With DFT-PBE, we obtain for NbWO5 (Pmc21) a calculated band gap E_g of 0.0 eV.